Computed values

| compound | case | functional | remark | O 1s binding energy shift in the initial-state approximation, relative to the O mean in the pristine film [eV] | O 1s binding energy shift in the initial-state approximation, relative to the same atom without the defect [eV] |
|---|---|---|---|---|---|
| glassy Ga$_{2}$O$_{3}$ | O atom (bonded to 3 Ga; 3.51 Å from the defect) at interstitial H (charge -1; as H on metal; nearest metals Ga at 1.7 Å, Ga at 1.8 Å, Ga at 2.6 Å, Ga at 2.9 Å and Ga at 3.2 Å) | r²SCAN | not checked against measurements; a learned potential made the glass; usually not the lowest form at this charge; without the cell's charged background, about 0.2 eV higher per unit of positive charge; with the core hole its sign may differ | -0.59 | -0.64 |
| amorphous indium gallium zinc oxide with an atomic ratio of In:Ga:Zn = 3:2:1 | O atom (bonded to 2 In and 2 Ga; 3.60 Å from the defect) at interstitial H (charge -1; as H on metal; nearest metals In at 1.8 Å, Ga at 2.4 Å, Ga at 2.9 Å, In at 2.9 Å and Zn at 3.0 Å) | r²SCAN | not checked against measurements; a learned potential made the glass; usually not the lowest form at this charge; without the cell's charged background, about 0.2 eV higher per unit of positive charge; with the core hole its sign may differ | -0.19 | -0.01 |
| amorphous In-Ga oxide (In:Ga = 1:2) | O atom (bonded to 1 In and 2 Ga; 1.59 Å from the defect) at interstitial H (charge -1; as a hydroxyl; nearest metals Ga at 2.5 Å, Ga at 2.5 Å, Ga at 2.5 Å, Ga at 2.6 Å and In at 2.8 Å) | r²SCAN | not checked against measurements; a learned potential made the glass; metals trap two of the electrons, and in HSE06 such forms are almost never as stable as charge +1; includes a lasting rearrangement of the glass; without the cell's charged background, about 0.2 eV higher per unit of positive charge; with the core hole its sign may differ | 0.50 | 0.28 |
| amorphous gallium zinc oxide with an atomic Ga:Zn ratio of 1:1 | O atom (neighbours Ga at 1.87 Å (which has 4 O), Ga at 1.89 Å (4 O), Ga at 1.91 Å (3 O); 2.98 Å from the defect) at an O vacancy (charge 0; the missing O was bonded to 1 Ga and 2 Zn; nearest metals Ga at 1.4 Å, Zn at 1.5 Å, Zn at 1.8 Å, Ga at 3.3 Å and Ga at 3.4 Å) | r²SCAN | not checked against measurements; a learned potential made the glass; with the core hole its sign may differ | 0.42 | -0.36 |
| amorphous indium gallium oxide with an atomic In:Ga ratio of 1:5 | O atom (bonded to 3 Ga; 3.41 Å from the defect) at interstitial H (charge +1; as a hydroxyl; nearest metals Ga at 2.2 Å, Ga at 2.5 Å, In at 2.6 Å, Ga at 2.8 Å and Ga at 3.0 Å) | r²SCAN | not checked against measurements; a learned potential made the glass; without the cell's charged background, about 0.2 eV higher per unit of positive charge; with the core hole its sign may differ | 0.12 | 0.31 |
| amorphous In-Zn oxide (In:Zn = 1:1) | O atom (bonded to 1 In and 3 Zn; 2.79 Å from the defect) at an O vacancy holding one H (charge +1; as H on metal; the missing O was bonded to 1 In and 2 Zn; nearest metals Zn at 1.8 Å, Zn at 1.9 Å, In at 2.4 Å, In at 3.4 Å and Zn at 3.5 Å) | r²SCAN | not checked against measurements; a learned potential made the glass; without the cell's charged background, about 0.2 eV higher per unit of positive charge; with the core hole its sign may differ | 0.09 | 0.11 |
| amorphous indium zinc oxide with an atomic In:Zn ratio of 1:5 | O atom (bonded to 1 In and 3 Zn; 3.11 Å from the defect) at an O vacancy holding one H (charge +1; as H on metal; the missing O was bonded to 4 Zn; nearest metals Zn at 1.9 Å, Zn at 1.9 Å, Zn at 2.1 Å, Zn at 2.6 Å and Zn at 3.2 Å) | r²SCAN | not checked against measurements; a learned potential made the glass; without the cell's charged background, about 0.2 eV higher per unit of positive charge; with the core hole its sign may differ | 0.14 | 0.22 |
| amorphous indium gallium oxide with an atomic In:Ga ratio of 3:1 | O atom (of a hydroxyl; neighbours In at 2.24 Å (which has 6 O), In at 2.40 Å (6 O), In at 2.47 Å (6 O); H at 0.977 Å; 0.98 Å from the defect) at interstitial H (charge +1; as a hydroxyl; nearest metals In at 2.4 Å, In at 2.6 Å, In at 2.6 Å, In at 2.8 Å and In at 2.9 Å) | r²SCAN | not checked against measurements; a learned potential made the glass; without the cell's charged background, about 0.2 eV higher per unit of positive charge; with the core hole its sign may differ | 0.71 | 1.01 |
| amorphous In-Ga oxide (In:Ga = 2:1) | O atom (bonded to 2 In and 1 Ga; to 3 In and 1 Ga without the defect; 3.60 Å from the defect) at interstitial H (charge -1; as a hydroxyl; nearest metals In at 2.5 Å, Ga at 2.6 Å, In at 2.6 Å, In at 2.7 Å and In at 3.3 Å) | r²SCAN | not checked against measurements; a learned potential made the glass; metals trap two of the electrons, and in HSE06 such forms are almost never as stable as charge +1; without the cell's charged background, about 0.2 eV higher per unit of positive charge; with the core hole its sign may differ | 0.18 | -0.31 |
| amorphous gallium zinc oxide with an atomic Ga:Zn ratio of 5:1 | O atom (bonded to 2 Ga and 2 Zn; 3.89 Å from the defect) at an O vacancy holding one H (charge +1; as H on metal; the missing O was bonded to 3 Ga; nearest metals Ga at 1.9 Å, Ga at 2.0 Å, Ga at 2.3 Å, Ga at 3.4 Å and Ga at 3.4 Å) | r²SCAN | not checked against measurements; a learned potential made the glass; without the cell's charged background, about 0.2 eV higher per unit of positive charge; with the core hole its sign may differ | 0.76 | 0.41 |
| amorphous In-Ga-Zn oxide (In:Ga:Zn = 2:1:3) | O atom (bonded to 2 In and 2 Zn; 2.46 Å from the defect) at an O vacancy with one H 2.2 Å away (charge -1; as H on metal; the missing O was bonded to 1 Ga and 2 Zn; the metals nearest to the vacant site are In at 1.6 Å, In at 1.8 Å, Ga at 2.5 Å, Zn at 2.6 Å and Zn at 3.2 Å) | r²SCAN | not checked against measurements; a learned potential made the glass; the structure isn't a minimum in HSE06; metals trap two of the electrons, and in HSE06 such forms are almost never as stable as charge +1; includes a lasting rearrangement of the glass; without the cell's charged background, about 0.2 eV higher per unit of positive charge; with the core hole its sign may differ | 0.30 | -0.06 |
| amorphous indium zinc oxide with an atomic In:Zn ratio of 2:1 | O atom (bonded to 2 In and 2 Zn; 2.67 Å from the defect) at an O vacancy holding one H (charge +1; as H on metal; the missing O was bonded to 4 In; nearest metals In at 1.9 Å, In at 2.1 Å, In at 2.4 Å, In at 2.6 Å and In at 3.3 Å) | r²SCAN | not checked against measurements; a learned potential made the glass; without the cell's charged background, about 0.2 eV higher per unit of positive charge; with the core hole its sign may differ | -0.54 | 0.29 |
| amorphous indium zinc oxide with an atomic In:Zn ratio of 1:2 | O atom (bonded to 2 In and 2 Zn; 3.48 Å from the defect) at an O vacancy (charge +2; the missing O was bonded to 2 In and 2 Zn; nearest metals In at 2.2 Å, Zn at 2.2 Å, In at 2.3 Å, Zn at 2.8 Å and Zn at 3.4 Å) | r²SCAN | not checked against measurements; a learned potential made the glass; without the cell's charged background, about 0.2 eV higher per unit of positive charge; with the core hole its sign may differ | -0.15 | -0.30 |
| amorphous InGaZnO4 (cooled at 3 K/ps) | O atom (bonded to 1 In, 1 Ga and 2 Zn; to 2 In, 1 Ga and 1 Zn without the defect; 2.57 Å from the defect) at interstitial H (charge -1; as H on metal; nearest metals Ga at 1.8 Å, In at 1.9 Å, Ga at 2.6 Å, In at 2.8 Å and Zn at 3.5 Å) | r²SCAN | not checked against measurements; a learned potential made the glass; usually not the lowest form at this charge; includes a lasting rearrangement of the glass; without the cell's charged background, about 0.2 eV higher per unit of positive charge; with the core hole its sign may differ | -0.10 | -0.26 |
| amorphous indium gallium zinc oxide with an atomic ratio of In:Ga:Zn = 2:3:1 | O atom (bonded to 2 In and 2 Ga; 3.58 Å from the defect) at an O vacancy (charge +2; the missing O was bonded to 2 In and 2 Ga; nearest metals Ga at 2.1 Å, In at 2.3 Å, Ga at 2.4 Å, In at 2.7 Å and Ga at 3.3 Å) | r²SCAN | not checked against measurements; a learned potential made the glass; without the cell's charged background, about 0.2 eV higher per unit of positive charge; with the core hole its sign may differ | 0.70 | 0.24 |